{"compound": "ordered AuPSe0.5S1.5", "space_group": "Cm", "method": "MS-B86bl", "remark": "doubtful: it includes the strain energy of another functional's geometry", "energy of mixing from AuPS2 and AuPSe2 in the Pm structure [meV/atom]": 20.85}